Calculated properties

revTPSS predicts that Co2YP2 in I4/mmm (-1.6% biaxial strain parallel to (100)) has an electronic DOS in a window of about ±0.2 eV centered on the Fermi energy of 0.381 states/eV per atom, a DOS spin polarization near E_F of 0.34 % and a largest local magnetic moment (spin contribution) of 0.683 μB.